DFT results

Within r2SCAN, a Zn atom (bonded to 3 O and 1 H; to 4 O without the defect; 1.81 Å from the defect) at an O vacancy holding two H (charge +2; as one H on metal and a hydroxyl; the missing O was bonded to 1 In, 1 Ga and 1 Zn; nearest metals Ga at 1.6 Å, Zn at 2.0 Å, Zn at 3.0 Å, In at 3.0 Å and In at 3.6 Å) in low-density a-InGaZnO4 model with ρ = 5.24 g·cm⁻³ (remark: such values missed their lab check; a learned potential made the glass) is found to have a ⁶⁷Zn quadrupole coupling C_Q (eQV_zz/h) of 28.6 MHz and an electric-field-gradient (EFG) asymmetry η of 0.52.

Within r2SCAN, a Zn atom (bonded to 5 O; 3.16 Å from the defect) at an O vacancy holding two H (charge +2; as one H on metal and a hydroxyl; the missing O was bonded to 2 In and 2 Zn; nearest metals Zn at 1.9 Å, In at 2.0 Å, In at 2.3 Å, Zn at 3.0 Å and Zn at 3.5 Å) in amorphous In-Zn oxide (In:Zn = 1:2) (remark: such values missed their lab check; a learned potential made the glass) is found to have a ⁶⁷Zn quadrupole coupling C_Q (eQV_zz/h) of -14.9 MHz and an electric-field-gradient (EFG) asymmetry η of 0.37.

A Zn atom (bonded to 4 O at 1.93 to 2.01 Å) (the higher in coupling of 2 such) in amorphous In-Zn-O with In:Zn = 1:5 (quenched sample no. 1, free of defects) was studied in r2SCAN (remark: such values missed their lab check; a learned potential made the glass), where its ⁶⁷Zn quadrupole coupling C_Q (eQV_zz/h) equals 25.0 MHz and its electric-field-gradient (EFG) asymmetry η equals 0.38.

Within LAK on r2SCAN geometries, a Zn atom (bonded to 5 O; 3.77 Å from the defect) at interstitial H (charge -1; as H on metal; nearest metals Ga at 1.6 Å, Zn at 2.5 Å, Ga at 2.7 Å, In at 2.9 Å and In at 3.3 Å) in amorphous indium gallium zinc oxide with an atomic ratio of In:Ga:Zn = 1:4:1 (remark: such values missed their lab check; a learned potential made the glass; usually not the lowest form at this charge) is found to have a ⁶⁷Zn quadrupole coupling C_Q (eQV_zz/h) of 24.9 MHz.

A Zn atom (bonded to 4 O; 3.44 Å from the defect) at an O vacancy (charge +2; the missing O was bonded to 1 In, 1 Ga and 1 Zn; nearest metals Zn at 2.1 Å, Ga at 2.7 Å, In at 2.9 Å, Zn at 3.4 Å and Ga at 3.5 Å) in amorphous In-Ga-Zn oxide (In:Ga:Zn = 1:2:1) was studied in r2SCAN (remark: such values missed their lab check; a learned potential made the glass; includes a lasting rearrangement of the glass), where its ⁶⁷Zn quadrupole coupling C_Q (eQV_zz/h) equals 17.4 MHz and its electric-field-gradient (EFG) asymmetry η equals 0.49.

Within LAK on r2SCAN geometries, a Zn atom (bonded to 4 O at 1.94 to 1.99 Å) in amorphous In-Zn-O with In:Zn = 1:3 (quenched sample no. 3, free of defects) (remark: such values missed their lab check; a learned potential made the glass; the sign means little, as η is near 1) is found to have a ⁶⁷Zn quadrupole coupling C_Q (eQV_zz/h) of 14.3 MHz.

Within HSE06 on r2SCAN geometries, a Zn atom (bonded to 4 O; to 5 O without the defect; 2.72 Å from the defect) at an O vacancy (charge +2; the missing O was bonded to 4 Zn; nearest metals Zn at 1.9 Å, Zn at 2.4 Å, Zn at 2.7 Å, Zn at 2.8 Å and Ga at 3.1 Å) in amorphous Ga-Zn-O with Ga:Zn = 1:5 (remark: such values missed their lab check; a learned potential made the glass; includes a lasting rearrangement of the glass) is found to have a ⁶⁷Zn quadrupole coupling C_Q (eQV_zz/h) of 20.2 MHz.

Within HSE06 on r2SCAN geometries, a Zn atom (bonded to 5 O; to 4 O without the defect; 3.06 Å from the defect) at interstitial H (charge -1; as H on metal; nearest metals Ga at 1.6 Å, In at 1.9 Å, Ga at 2.7 Å, Zn at 3.1 Å and Ga at 3.2 Å) in amorphous indium gallium zinc oxide with an atomic ratio of In:Ga:Zn = 2:2:1 (remark: such values missed their lab check; a learned potential made the glass; usually not the lowest form at this charge) is found to have a ⁶⁷Zn quadrupole coupling C_Q (eQV_zz/h) of 23.0 MHz.